AlSb, interstitial Fe | r2SCAN+rVV10 with HSE06 band edges (remark: a lower state may be missing; spin-orbit coupling matters here, and is left out; less sure for a partly filled d or f shell) | donor level (+/0) above E_v: 0.94 eV | donor level (+/0) below E_c: 0.81 eV | acceptor level (0/-) above E_v: 1.63 eV | acceptor level (0/-) below E_c: 0.13 eV
h-BN, interstitial F | r2SCAN+rVV10 with HSE06 band edges + a polaron self-interaction correction (remark: a lower state may be missing; the host's gap may be too narrow) | acceptor level (0/-) above E_v: 1.42 eV | acceptor level (0/-) below E_c: 4.09 eV
α-TeO2, interstitial C | DFT-HSE06 (remark: a lower state may be missing; the host's gap may be too narrow; this method missed its lab check) | transition level (4+/2+) above E_v: 1.97 eV | transition level (4+/2+) below E_c: 2.24 eV | transition level (2+/0) above E_v: 2.75 eV | transition level (2+/0) below E_c: 1.46 eV | acceptor level (0/-) above E_v: 3.09 eV | acceptor level (0/-) below E_c: 1.11 eV
3C-SiC (F-43m), B on C's site, in its lowest form at each charge | DFT-r2SCAN (remark: the spin is unsure; one charge would lose its carrier to a band; not checked against measurements) | donor level (+/0) above E_v: -0.02 eV | shift per unit pressure of the (+1/0) defect level measured from the valence band edge, E_T − E_V: 1 meV/GPa | ∂(E_CBM − ε(+1/0))/∂P: -4 meV/GPa
zinc-blende Ge0.5Si0.5, Ni atom occupying a Si lattice site | DFT-HSE06 (remark: less sure for a partly filled d or f shell; this method missed its lab check) | acceptor level (0/-) above E_v: 0.39 eV | acceptor level (0/-) below E_c: 0.70 eV
C (Fd-3m), Ba on C's site | G0W0 from r2SCAN + r2SCAN relaxation energies (remark: not converged with the cell's size; the host's gap may be too narrow; not checked against measurements) | donor level (+/0) above E_v: 2.08 eV | acceptor level (0/-) above E_v: 3.89 eV | double acceptor level (-/2-) above E_v: 4.55 eV
Si2ON2 (Cmc21), P on O's site | r2SCAN with HSE06 band edges (remark: the host's gap may be too narrow; this method missed its lab check) | donor level (+/0) above E_v: 1.15 eV | donor level (+/0) below E_c: 5.47 eV | acceptor level (0/-) above E_v: 3.06 eV | acceptor level (0/-) below E_c: 3.55 eV
(CO)_Se substitutional defect in an isolated InSe monolayer | r2SCAN+rVV10 with spin–orbit coupling (remark: the same atoms are lower as another defect; such values missed their lab check) | double acceptor level (-/2-) above E_v: 2.50 eV | double acceptor level (-/2-) below E_c: -0.45 eV | (-1/-2) charge transition level relative to the vacuum level: -3.74 eV